Calculated properties

With MACE-MPA-0 (machine-learned potential), we obtain for Ag2Cr3SeS5Te in P3 (remark: doubtful: the cell and its end members may not have kept one structure) an energy of mixing from Ag2Cr3S6Te and Ag2Cr3Se6Te in the P-62m structure of -1.129 meV/atom.